## LiCu2VO3 [Pnnm]
PBE+U results
cell parameter a: 9.521 Å
unit-cell parameter b: 9.696 Å
unit-cell edge length c: 3.635 Å

## Cd2ZnTe3 [I-4m2]
r²SCAN+rVV10 results
mean atomic volume: 32.5 A^3/atom

## InAl4BN6 [P3m1]
mBJ results
theoretical min. direct gap: 1.812 eV

## Li2TaNbO6 [P4/mmm]
PBE results
remark: doubtful
average electron effective mass: 0.40 m_e